AgZn2InS4 in Pc, no. 7, (010) facet by the study of adsorption in HSE06+D4 (starting from r²SCAN's structures) => adsorption energy of O by HSE06+D4 2.38 eV, adsorption energy of S by HSE06+D4 0.82 eV, adsorption energy of O less that of S by HSE06+D4 1.56 eV
Na2MgSiS4 in I-42m, no. 121 by r²SCAN+rVV10 => volume 19.7 Å³/atom
Nd2Ni8B2H in Cmm2, no. 35 by r²SCAN (remark: 4f moments left out) => net moment 0.00 μB/atom
Ti2V2WCd3 in P4/mmm, no. 123 by r²SCAN => bulk modulus 112 GPa
KTi3Nb2N6 in P-3m1, no. 164 by r²SCAN => net moment 0.00 μB/atom
ZnScGaO4 in P2/m, no. 10 by r²SCAN => volume 11.3 Å³/atom
Ag3ReO4Te in P212121, no. 19 by r²SCAN => net moment 0.00 μB/atom
RbCaAgSnO4 in P21/m, no. 11, substitutional sodium impurity at the calcium site (Na_Ca) by the study of a defect (r²SCAN, against HSE06's band edges, with one trapped carrier's self-interaction removed) => defect's formation energy in mid-gap, under the growth that favours it 0.29 eV
Nb15Mn16Si in Fm-3m, no. 225 by r²SCAN => net moment 0.00 μB/atom
Sc8C3O5 in P4132, no. 213 by r²SCAN => net moment 0.00 μB/atom
TaVB2 in Pbcm, no. 57 by r²SCAN => computed band gap 0.00 eV
Sr2CuRuO6 in P4/mbm, no. 127 by r²SCAN => largest atomic moment 1.42 μB, magnetisation 0.00 T, size of the spin polarisation at Fermi level 0.00 %, lead of parallel spins over the best other order -24.3 meV per magnetic atom
Sc2Nb2Al3 in P6/mmm, no. 191 by r²SCAN => energy of formation -0.44 eV/atom
CsAsS3 in Immm, no. 71 by r²SCAN+rVV10 => density 3.34 g/cm³, energy above competing phases 44 meV/atom, cohesive energy 3.23 eV/atom
TiTaFeCoAs2 in Pmm2, no. 25, (031) facet, spin-restricted by r²SCAN (remark: may be polar) => surface energy 2.19 J/m2
MnSc3AlHf2Nb5O24 in P-1, no. 2 by r²SCAN => bulk modulus 159 GPa
NaMoSeS in P-1, no. 2 by HSE => computed band gap 1.25 eV
Li7MgGa3Al4O15 in C2/m, no. 12 by r²SCAN => net moment 0.00 μB/atom
La(SeO3)F in P21/c, no. 14 by r²SCAN => net moment 0.00 μB/atom
Cs6Ta5NbBrF35 in P1, no. 1, gap: HSE06 by the Bethe-Salpeter equation (on r²SCAN's bands) => binding energy of the lowest singlet exciton by the Bethe-Salpeter equation 2.654 eV, height of the lowest singlet exciton above the lowest triplet 268.0 meV
α-GaO(OH) by HSE => computed least direct gap 5.24 eV; vs measured: GaO(OH) (α, Pnma): optical gap = 5.27 eV (direct allowed transition, sol-gel dip-coated film on quartz, UV-VIS absorption)
Li2SrCdAs2 in P3m1, no. 156 by r²SCAN+rVV10 => density 4.79 g/cm³, energy above competing phases -15 meV/atom, cohesive energy 3.03 eV/atom
Cs2Cu3Au3S4 in P-3m1, no. 164, (0001) facet, same orientation, cut at a different position by r²SCAN+rVV10 (remark: may be polar) => surface energy 0.58 J/m2
Cd2Ti4N3 in P-6m2, no. 187 by r²SCAN => bulk modulus 159 GPa
SrBeBiH in R-3m, no. 166 by r²SCAN => energy above competing phases 41 meV/atom
Li5Mo7N12 in Cmc21, no. 36 by r²SCAN => energy of formation -0.77 eV/atom
ZrTiBCAs in P-3m1, no. 164 by r²SCAN => density 5.43 g/cm³, energy above competing phases 261 meV/atom, cohesive energy 6.21 eV/atom, states at Fermi level 0.17 per eV per atom
Mn4OsPd27 in Pm-3m, no. 221 by r²SCAN => bulk modulus 181 GPa
Ba5BiI5 in C2/m, no. 12 by r²SCAN+rVV10 => net moment 0.00 μB/atom
KLiAgSbSe2S2 in C2, no. 5 by r²SCAN+rVV10 => shear modulus 12 GPa, Young's modulus 32 GPa
ordered inverse spinel Mg2SnO4 in P4122, no. 91 by r²SCAN => bulk modulus 147 GPa
SrLa4O7 in C2/m, no. 12 by HSE => energy of formation -3.30 eV/atom